{"formula": "InGa₂PAs₂", "sg": "#156", "xc": "HSE06 hybrid DFT", "theoretical widest gap near the Fermi level [eV]": 0.644, "theoretical gap between filled and empty levels [eV]": 0.644}
{"formula": "Fe₂PBr", "sg": "#99", "case": "free-standing 2D crystal, 2-layer slab", "xc": "rev-vdW-DF2", "density of states within about 0.2 eV of the Fermi level [states/eV per atom]": 0.707, "spin polarisation near the Fermi level [%]": -19.14, "largest spin moment on one atom [μB]": 2.262}
{"formula": "TiTa₃C₃", "sg": "#160", "case": "P incorporated on the C sublattice (PC) (site 1 of 3), x_P = 4.76%", "xc": "r2SCAN meta-GGA", "density of states within about 0.4 eV of the Fermi level [states/eV per atom]": 0.392}
{"formula": "hexagonal-diamond Ge", "sg": "P63/mmc", "case": "(11-20) surface, 8.0 Å film, hydrogen-capped", "xc": "DFT (PBEsol)", "theoretical band gap [eV]": 1.38}
{"formula": "ordered K₀.₅Na₀.₅I", "sg": "#166", "xc": "PBE+D4", "remark": "doubtful: it includes the strain energy of another functional's geometry", "formation energy [eV per atom]": -1.59}
{"formula": "Hf₂NP", "sg": "#166", "xc": "DFT (PBE)", "volume [Å³ per atom]": 14.7}
{"formula": "Cu2Cd3Sn3O8", "sg": "C2", "case": "Ag substituting for Sn (site 2 of 2), 1 in 6", "xc": "PBE+D3", "remark": "doubtful: it includes the strain energy of another functional's geometry", "substitution energy [eV]": 1.25}
{"formula": "monoclinic NaOH", "sg": "P21/m", "case": "(110) surface, 9.4 Å film", "xc": "AM05", "theoretical band gap [eV]": 3.29}
{"formula": "AlIn2GaP3As", "sg": "P1", "xc": "r2SCAN meta-GGA", "density [g/cm³]": 4.350, "mean distance to the nearest neighbour [Å]": 2.427, "lattice constant a [Å]": 7.778, "lattice constant b [Å]": 7.798, "lattice constant c [Å]": 8.088, "mean distance from In to its 4 nearest neighbours [Å]": 2.551}
{"formula": "β-TaNO", "case": "(001) facet, 10.3 Å slab", "xc": "HSE06@PBE", "theoretical band gap [eV]": 3.13, "experiment": "bulk TaNO (P21/c): band gap 2.4 eV"}
{"formula": "L10 NiFe", "sg": "P4/mmm", "case": "(110) surface, 3.5 Å film", "xc": "DFT (PBEsol)", "work function [eV]": 4.76}
{"formula": "Sn₃Te₄Se₂", "case": "free-standing 2D crystal", "xc": "DFT (PBE)", "electron affinity [eV]": 5.29}
{"formula": "Zn₂Sn₃O₈", "sg": "#186", "case": "neutral O vacancy (VO) (next to 3 Sn), 26-atom supercell", "xc": "DFT (PBEsol)", "mean outward shift of the defect site's first shell of neighbours [Å]": -0.048, "largest shift of a host atom [Å]": 0.075}
{"formula": "ordered Na₀.₅Li₀.₅TaO₃", "sg": "#146", "xc": "r²SCAN+D3(BJ)", "volume [Å³ per atom]": 11.2}
{"formula": "aluminum phosphide (AlP)", "sg": "#44", "case": "neutral Al vacancy (VAl), biaxial ε_∥ = -1% on (110), 32 atoms/cell", "xc": "PBEsol+D3(BJ)", "remark": "doubtful: the moment doesn't fit the electron count, so bands are partly filled on this k-mesh", "net spin moment of the cell [μB]": 1.889, "largest spin moment on one atom [μB]": 0.151}
{"formula": "PdSeS", "sg": "#29", "case": "(100) facet, 8.7 Å slab", "xc": "r2SCAN meta-GGA", "remark": "doubtful: it includes the strain energy of another functional's geometry", "surface energy [J/m²]": 0.62}